First-principles data

formula	space group	system	theory	result
Sb3Te5	C2/m	-	r²SCAN+rVV10	net magnetic moment 0.00 μB per atom
Pb3Cu8O16	P-4	-	r2SCAN	volume 11.5 Å³ per atom
monoclinic C1 Ta1 Ti1	No. 11	-	r2SCAN	volume 13.5 Å³ per atom
orthorhombic Mn3 Ru1 Si1	No. 19	element: N	r2SCAN	mean binding energy of N in the voids 1.19 eV; swelling on filling with N 1.8 %; energy above rivals once filled with N 39 meV per atom; size of the change of volume for each N atom added 1.3 Å³